Computed values

DD-r2SCANH predicts that Sb substituting for Te (Sb_Te) (site 2 of 2) in SrAl2Te4 (space group Cccm) (substitution level 1/24) has a calculated electronic gap between occupied and empty levels of 1.193 eV, a net μ_spin per cell of 1 μB and a largest local magnetic moment (spin contribution) of 0.484 μB.
MGGAC gives Ca4In2Ga2P3N (space group I4mm) (remark: doubtful) a near-Fermi-level density of states (DOS, window half-width ≈ 0.4 eV) of 0.213 states/eV per atom.
SevenNet-0 (machine-learned potential) predicts that a neutral Cu-on-Ga antisite in Pt2CuGa3 (space group R-3c) (24-atom cell, from the pure elements) has a formation energy E_f of 1.18 eV.
r2SCAN+rVV10 predicts that Ni3PtSi4Ge4 (space group I4/mmm) (remark: doubtful: it includes the strain energy of another functional's geometry) has an E_f of -0.26 eV/atom.
mBEEF predicts that Ta3V3SiGe2 (space group P-62m) has a cell volume per atom of 14.9 Å³/atom.
LDA predicts that Te substituting for Nb (Te_Nb) in 2H-NbSe2 (substitution level 1/8) (remark: doubtful: it includes the strain energy of another functional's geometry) has a substitution energy E_sub of 3.92 eV.
r²SCAN predicts that VAlO3 (space group P21/m) (remark: not the ground state) has a largest local magnetic moment (spin contribution) of 1.686 μB.
PET-MAD-S 1.6 (machine-learned potential) predicts that P substituting for Si (P_Si) (site 8 of 9) in Sn6GeSi9 (space group Cm) (substitution level 1/27) has a substitution energy E_sub of 0.37 eV.
MACE-MPA-0+D3(BJ) (machine-learned potential) gives CaThI6 (space group C2/m) a bulk modulus B of 14 GPa.
GGA-PBEsol predicts that N substituting for O (N_O) (2-fold site) in BaVO3Cl (space group Pnma) (substitution level 1/24) has a substitution energy E_sub of 5.01 eV.
MACE-MPA-0 (machine-learned potential) gives TiNiCo2Al10 (space group I4/mmm) a bulk modulus B of 114 GPa.
r²SCAN predicts that the (010) surface plane of In2MnNiO6 (space group P21/c) (film 8.0 angstroms in thickness) has a largest local magnetic moment (spin contribution) of 2.748 μB.